Computed values

Q: What does DFT-r2SCAN give for Ti-site Ru in rutile titanium dioxide (P42/mnm) (remark: the spin is unsure)?
A: The unpaired electron number in the q = -2 state is 0.0, the μ_Ru in the PAW sphere at defect charge state q = +3 is 0.77 μ_B, the μ_Ru in the PAW sphere at defect charge state q = +2 is 1.39 μ_B, the μ_Ru in the PAW sphere at defect charge state q = +1 is 2.03 μ_B, the μ_Ru in the PAW sphere at defect charge state q = 0 is 1.48 μ_B and the μ_Ru in the PAW sphere at defect charge state q = -1 is 0.83 μ_B.

Q: What does DFT-r2SCAN give for Hf-site B in HfSiO4 (hafnium silicate) (I41/amd)?
A: The unpaired electron number in the q = +3 state is 0.0, the unpaired electron number in the q = +2 state is 1, the unpaired electron number in the q = 0 state is 1, the unpaired electron number in the q = -1 state is 0.0 and the μ_B in the PAW sphere at defect charge state q = +2 is 0.00 μ_B.

Q: What does r2SCAN+rVV10 give for Mo-site Hf in 3R-molybdenum disulfide (R3m) (remark: the spin is unsure)?
A: The unpaired electron number in the q = -1 state is 1, the unpaired electron number in the q = -2 state is 0.0 and the μ_Hf in the PAW sphere at defect charge state q = -1 is 0.06 μ_B.

Task: estimate the DFT-r2SCAN result for Ba-site Fe in tetragonal barium titanate (P4mm) (remark: the perfect host is probably unstable at 0 K).
Answer: unpaired electron number in the q = +2 state 4, unpaired electron number in the q = +1 state 3, unpaired electron number in the q = 0 state 4, μ_Fe in the PAW sphere at defect charge state q = +2 3.20 μ_B, μ_Fe in the PAW sphere at defect charge state q = +1 2.74 μ_B and μ_Fe in the PAW sphere at defect charge state q = 0 3.57 μ_B

Task: estimate the DFT-r2SCAN result for interstitial Ti in 3C-SiC (F-43m) (remark: the spin is unsure; a lower state may be missing).
Answer: unpaired electron number in the q = +4 state 0.0, unpaired electron number in the q = +3 state 1 and μ_Ti in the PAW sphere at defect charge state q = +3 0.28 μ_B

Task: estimate the DFT-r2SCAN result for Fe at an interstitial site in MgO (magnesium oxide) (remark: a lower state may be missing).
Answer: unpaired electron number in the q = +3 state 5, unpaired electron number in the q = +2 state 4, unpaired electron number in the q = +1 state 3, unpaired electron number in the q = 0 state 2, μ_Fe in the PAW sphere at defect charge state q = +3 3.68 μ_B and μ_Fe in the PAW sphere at defect charge state q = +2 3.28 μ_B

Task: estimate the DFT-r2SCAN result for Mg-site Ti in ordered Mg0.125Zn0.875Se (F-43m) (an ordered alloy) (remark: the spin is unsure).
Answer: unpaired electron number in the q = +2 state 0.0, unpaired electron number in the q = +1 state 1, unpaired electron number in the q = 0 state 2, μ_Ti in the PAW sphere at defect charge state q = +1 0.92 μ_B and μ_Ti in the PAW sphere at defect charge state q = 0 1.59 μ_B

Q: What does DFT-r2SCAN give for Nb-site Hf in rhombohedral lithium niobate (R3c)?
A: The unpaired electron number in the q = +3 state is 0.0, the unpaired electron number in the q = 0 state is 1 and the unpaired electron number in the q = -1 state is 0.0.

Q: What does DFT-r2SCAN give for Si-site C in beta-silicon nitride?
A: The unpaired electron number in the q = +1 state is 1, the unpaired electron number in the q = 0 state is 0.0, the unpaired electron number in the q = -1 state is 1, the unpaired electron number in the q = -2 state is 0.0 and the μ_C in the PAW sphere at defect charge state q = -1 is 0.46 μ_B.

Task: estimate the DFT-r2SCAN result for Si-site Nb in sinoite (disilicon dinitride oxide) (remark: the spin is unsure).
Answer: unpaired electron number in the q = +1 state 0.0, unpaired electron number in the q = 0 state 1, unpaired electron number in the q = -1 state 2, unpaired electron number in the q = -2 state 1, μ_Nb in the PAW sphere at defect charge state q = 0 0.75 μ_B and μ_Nb in the PAW sphere at defect charge state q = -1 1.44 μ_B

Task: estimate the DFT-r2SCAN result for Ga-site P in GaAs (gallium arsenide).
Answer: unpaired electron number in the q = +2 state 0.0, unpaired electron number in the q = +1 state 1, unpaired electron number in the q = 0 state 0.0 and μ_P in the PAW sphere at defect charge state q = +1 0.13 μ_B

Task: estimate the DFT-r2SCAN result for Ru at an interstitial site in cubic yttrium oxide (Ia-3) (remark: the spin is unsure; a lower state may be missing).
Answer: unpaired electron number in the q = -2 state 0.0, μ_Ru in the PAW sphere at defect charge state q = +5 1.93 μ_B, μ_Ru in the PAW sphere at defect charge state q = +4 1.41 μ_B, μ_Ru in the PAW sphere at defect charge state q = +3 0.83 μ_B, μ_Ru in the PAW sphere at defect charge state q = +1 0.84 μ_B and μ_Ru in the PAW sphere at defect charge state q = 0 1.76 μ_B

Task: estimate the DFT-r2SCAN result for Ga-site W in ordered Ga0.125Al0.875N (Cm) (an ordered alloy) (remark: the spin is unsure).
Answer: unpaired electron number in the q = +3 state 0.0, unpaired electron number in the q = +2 state 1, unpaired electron number in the q = +1 state 2, unpaired electron number in the q = -1 state 0.0, unpaired electron number in the q = -2 state 5 and μ_W in the PAW sphere at defect charge state q = +2 0.78 μ_B

Task: estimate the r2SCAN+rVV10 result for In-site Ni in InP (indium phosphide).
Answer: unpaired electron number in the q = 0 state 3, unpaired electron number in the q = -1 state 2, μ_Ni in the PAW sphere at defect charge state q = 0 1.26 μ_B and μ_Ni in the PAW sphere at defect charge state q = -1 1.17 μ_B

Q: What does DFT-r2SCAN give for Zn at an interstitial site in tetragonal lead titanate (remark: a lower state may be missing)?
A: The unpaired electron number in the q = +2 state is 0.0 and the unpaired electron number in the q = +1 state is 1.

Q: What does r2SCAN+rVV10 give for Zn-site C in ZnTe (zinc telluride) (remark: the spin is unsure)?
A: The unpaired electron number in the q = +2 state is 0.0, the unpaired electron number in the q = +1 state is 1, the unpaired electron number in the q = 0 state is 0.0, the unpaired electron number in the q = -2 state is 2, the unpaired electron number in the q = -3 state is 1 and the μ_C in the PAW sphere at defect charge state q = +1 is 0.14 μ_B.

Q: What does DFT-r2SCAN give for C on Zr's site in HfZrO4 (P21) (an ordered alloy)?
A: The unpaired electron number in the q = -4 state is 0.0, the μ_C in the PAW sphere at defect charge state q = +3 is 0.00 μ_B and the μ_C in the PAW sphere at defect charge state q = -3 is 0.36 μ_B.

Q: What does DFT-r2SCAN give for Sn on Ta's site in ferroelectric LiTaO3 (R3c)?
A: The unpaired electron number in the q = +3 state is 0.0, the unpaired electron number in the q = 0 state is 1 and the unpaired electron number in the q = -1 state is 0.0.

Task: estimate the r2SCAN+rVV10 result for W-site Bi in 2H-tungsten disulfide (P63/mmc) (remark: a lower state may be missing; the spin is unsure).
Answer: unpaired electron number in the q = 0 state 1 and μ_Bi in the PAW sphere at defect charge state q = 0 0.03 μ_B

Task: estimate the DFT-r2SCAN result for a substitutional Ta impurity in Ge (germanium) (remark: the spin is unsure).
Answer: unpaired electron number in the q = -1 state 2 and μ_Ta in the PAW sphere at defect charge state q = -1 1.07 μ_B

Q: What does r2SCAN+rVV10 give for Mo-site Cr in 2H-molybdenum diselenide?
A: The unpaired electron number in the q = -1 state is 1 and the μ_Cr in the PAW sphere at defect charge state q = -1 is 1.89 μ_B.

Task: estimate the DFT-r2SCAN result for Cu at an interstitial site in alpha-tellurium dioxide (P41212) (remark: the spin is unsure; a lower state may be missing).
Answer: unpaired electron number in the q = +3 state 0.0, unpaired electron number in the q = +2 state 1, unpaired electron number in the q = +1 state 0.0, unpaired electron number in the q = -1 state 0.0 and μ_Cu in the PAW sphere at defect charge state q = +2 0.56 μ_B

Task: estimate the r2SCAN+rVV10 result for Fe on Cd's site in wurtzite CdS (P63mc).
Answer: unpaired electron number in the q = +1 state 5, unpaired electron number in the q = 0 state 4, μ_Fe in the PAW sphere at defect charge state q = +1 3.75 μ_B and μ_Fe in the PAW sphere at defect charge state q = 0 3.44 μ_B

Q: What does DFT-r2SCAN give for Rh on Zr's site in ZrO2 (Pca21) (remark: the spin is unsure)?
A: The unpaired electron number in the q = -3 state is 0.0, the μ_Rh in the PAW sphere at defect charge state q = +3 is 0.70 μ_B, the μ_Rh in the PAW sphere at defect charge state q = +2 is 1.38 μ_B, the μ_Rh in the PAW sphere at defect charge state q = +1 is 1.10 μ_B, the μ_Rh in the PAW sphere at defect charge state q = 0 is 0.67 μ_B and the μ_Rh in the PAW sphere at defect charge state q = -2 is 0.84 μ_B.

Task: estimate the DFT-r2SCAN result for B on N's site in wurtzite AlN (P63mc) (remark: the spin is unsure).
Answer: unpaired electron number in the q = -2 state 0.0

Task: estimate the DFT-r2SCAN result for Si-site Rh in ordered Ge0.25Si0.75 (P-4m2) (an ordered alloy, on the 1c site with 4 Si neighbours at a mean 2.36 Å) (remark: the spin is unsure).
Answer: unpaired electron number in the q = +1 state 0.0, unpaired electron number in the q = 0 state 1, unpaired electron number in the q = -1 state 0.0 and μ_Rh in the PAW sphere at defect charge state q = 0 0.21 μ_B

Task: estimate the r2SCAN+rVV10 result for La on B's site in h-BN (P63/mmc) (remark: the spin is unsure).
Answer: unpaired electron number in the q = +1 state 1, unpaired electron number in the q = 0 state 0.0, unpaired electron number in the q = -1 state 1, μ_La in the PAW sphere at defect charge state q = +1 0.00 μ_B and μ_La in the PAW sphere at defect charge state q = -1 0.21 μ_B

Q: What does DFT-r2SCAN give for Cr at an interstitial site in Ta3N5 (tantalum(V) nitride) (Cmcm) (remark: a lower state may be missing)?
A: The unpaired electron number in the q = +6 state is 0.0, the unpaired electron number in the q = +4 state is 2, the unpaired electron number in the q = +3 state is 3, the unpaired electron number in the q = +2 state is 4, the unpaired electron number in the q = +1 state is 3 and the μ_Cr in the PAW sphere at defect charge state q = +4 is 2.03 μ_B.

Q: What does r2SCAN+rVV10 give for B on O's site in alpha-SnO (P4/nmm)?
A: The unpaired electron number in the q = +2 state is 1.

Task: estimate the r2SCAN+rVV10 result for S-site C in 1T-hafnium disulfide (P-3m1).
Answer: unpaired electron number in the q = +2 state 0.0, unpaired electron number in the q = +1 state 1, unpaired electron number in the q = -2 state 0.0 and μ_C in the PAW sphere at defect charge state q = +1 0.28 μ_B

Q: What does DFT-r2SCAN give for Ce-site Sc in ceria (CeO2) (remark: the spin is unsure)?
A: The unpaired electron number in the q = +2 state is 1, the unpaired electron number in the q = +1 state is 0.0, the unpaired electron number in the q = -1 state is 0.0 and the μ_Sc in the PAW sphere at defect charge state q = +2 is -0.01 μ_B.

Task: estimate the DFT-r2SCAN result for interstitial Ar in HfO2 (Pca21) (remark: the spin is unsure; a lower state may be missing).
Answer: unpaired electron number in the q = +4 state 0.0, unpaired electron number in the q = 0 state 0.0, unpaired electron number in the q = -1 state 1, unpaired electron number in the q = -2 state 0.0 and μ_Ar in the PAW sphere at defect charge state q = -1 0.01 μ_B